1. rhombohedral LuNaSe2 (R-3m), (11-20)-oriented surface, 8.0 Å thick film: TASK ionization energy 5.2 eV
2. CaTl2Br4 (C2/m), (001) surface, 15.8 Å film: LDA electron affinity 3.0 eV
3. monoclinic AlSc3O6 (C2/m), neutral Sc vacancy (6-fold site), relative to the pure elements, supercell of 40 atoms: MACE-MPA-0 (machine-learned potential) formation energy 10.9 eV
4. trigonal PdIrCs2O6 (P-3m1), neutral H interstitial defect, relative to the pure elements, supercell of 30 atoms: rSCAN (remark: not the ground state; doubtful: it includes the strain energy of another functional's geometry) formation energy -1.0 eV
5. tetragonal ZrHfCN (I-4m2), neutral N vacancy, relative to the pure elements, supercell of 32 atoms: r2SCAN+SOC (remark: doubtful: it includes the strain energy of another functional's geometry) formation energy 3.9 eV
6. tetragonal BiAu3Sr4 (I4/mmm), Ag at the Au position (site 1 of 2), site fraction 1/15: r2SCAN substitution energy 0.9 eV
7. hexagonal AuCaAs (P6_3mc), (11-20)-oriented surface, 4.4 Å thick film: HSE06 calculated band gap 1.0 eV
8. trigonal RhLiKF6 (P312), (11-20)-oriented surface, 10.5 Å thick film: HISS calculated band gap 1.9 eV
9. monoclinic ordered Ge0.4Si0.6 (C2/c): r2SCAN calculated smallest direct gap 1.509 eV
10. α-CuI2O6, S at the O position (site 3 of 6), site fraction 1/24: r2SCAN+rVV10 (remark: doubtful: it includes the strain energy of another functional's geometry) substitution energy 2.1 eV
11. orthorhombic Al2ZnCu3 (Imma), (001)-oriented surface, 12.5 Å thick film: PBEsol density of states within about 0.2 eV of the Fermi level 0.277 states/eV per atom
12. tetragonal AgRaPoF (P4/nmm), (100)-oriented surface, 9.4 Å thick film: HSE06 calculated band gap 1.3 eV
13. tetragonal InAg12Au3 (P4/mmm), neutral Ag vacancy (site 5 of 5), cell size N_atoms = 32: PBEsol density of states within about 0.4 eV of the Fermi level 0.278 states/eV per atom
14. monoclinic Ga3InTe2Se2 (Cm), free-standing 2D crystal, 2L: GW (G0W0 from r2SCAN) calculated smallest direct gap 1.731 eV
15. Co2AgAl4 (R3m), (11-20) surface, 4.2 Å film: r2SCAN density of states within about 0.2 eV of the Fermi level 0.544 states/eV per atom, spin polarisation near the Fermi level -17.42 %, largest spin moment on one atom 1.768 μB
16. TiIrGe (Pnma), neutral Ti vacancy, 24-atom cell, from the pure elements: r2SCAN formation energy 2.5 eV